| compound | space group | method | result |
|---|---|---|---|
| Cs2HgTiF6 | No. 225 | r²SCAN+rVV10 | magnetic moment 0.0 Bohr magnetons per atom |
| TlBi | No. 221 | r2SCAN meta-GGA | volume per atom 31 Å3/atom |
| LiSrCo4Si4 | P4/mmm | r2SCAN meta-GGA | crystal density 4.87 g/cc; E_hull (compound itself excluded from the hull) 87 meV atom⁻¹; E_coh per atom 4.45 eV per atom; density of states at the Fermi level 0.40 per eV per atom |
| CaPd5 | No. 191 | r2SCAN meta-GGA | maximum phonon frequency ω_max at the Gamma point (no NAC) 273 cm-1; lowest optic-mode frequency ω_opt,min 54 cm-1; frequency ω for in-phase motion of calcium and its periodic copies 132 cm-1 |
| KNbO2 | P63/mmc | HSE06 hybrid DFT | calculated smallest direct gap 2.25 eV |
| Li2TaSbO6 | P-1 | DD-r²SCANH with spin-orbit coupling | energy by which the lowest direct gap exceeds the band gap with the DD-r2SCANH functional 0.13 eV |
| AgRhS2 | No. 164 | r2SCAN meta-GGA | volume per atom 17 Å3/atom |
| Zr6CO2 | P-31m | isotropic Eliashberg theory in PBEsol | superconducting critical temperature T_c from the isotropic Eliashberg equations 13.7 K |